Formula & Space group & Theory & Bulk modulus [GPa] \\
\hline
La$_3$Co$_4$Si$_4$ (lanthanum cobalt silicide) & I$\bar{4}$3m, no. 217 & r2SCAN & 104 \\